## LaYRu₂Ge₂Si₄ (Amm2, no. 38)
SevenNet-l3i5 (machine-learned potential) results
formation energy from the elements: -0.66 eV atom⁻¹

## PtAl₄Sn (P4/mmm, no. 123)
optB88-vdW results
theoretical Eg: 0.00 eV